First-principles data

Ti2TcO6 (P42/mnm) | r2SCAN+U | density: 5.01 g/cm³ | energy above competing phases: 12 meV/atom
BaHgPF (P4/nmm) | r2SCAN+rVV10 | density: 7.31 g/cm³ | cohesive energy: 3.74 eV/atom | states at Fermi level: 0.051 per eV per atom
Zn2ZrO4 (R-3) | r2SCAN | density: 5.05 g/cm³ | cohesive energy: 5.25 eV/atom
TlFe(CO3)(SeO3) (R3) | r2SCAN+U+rVV10 | density: 5.29 g/cm³
CsLa5Ni12Ge12 (P2/c) | r2SCAN | density: 7.18 g/cm³ | energy above competing phases: 24 meV/atom | cohesive energy: 4.70 eV/atom | states at Fermi level: 0.64 per eV per atom
Na10YSb9Te20 (C2/c) | r2SCAN | density: 5.21 g/cm³ | energy above competing phases: 8 meV/atom | cohesive energy: 2.72 eV/atom
Nb2O3 (niobium(III) oxide) (R-3) | r2SCAN | density: 5.69 g/cm³ | energy above competing phases: -24 meV/atom | cohesive energy: 6.86 eV/atom
NaSi6N4 (P1) | r2SCAN | density: 2.78 g/cm³ | energy above competing phases: 72 meV/atom | cohesive energy: 5.18 eV/atom
LiSr4Tl12 (Im-3m) | r2SCAN | density: 9.32 g/cm³ | energy above competing phases: 29 meV/atom | cohesive energy: 2.30 eV/atom | states at Fermi level: 0.53 per eV per atom
Ac3Cu4Si4 (Immm) | r2SCAN | density: 7.56 g/cm³ | energy above competing phases: 34 meV/atom | cohesive energy: 4.60 eV/atom | states at Fermi level: 0.39 per eV per atom
Zn29PtTe24S6 (C2), without spin polarization | HSEsol | density: 5.72 g/cm³
Mg2HfPd2 (I4/mmm) | r2SCAN | density: 8.21 g/cm³ | energy above competing phases: 16 meV/atom | cohesive energy: 4.21 eV/atom | states at Fermi level: 0.27 per eV per atom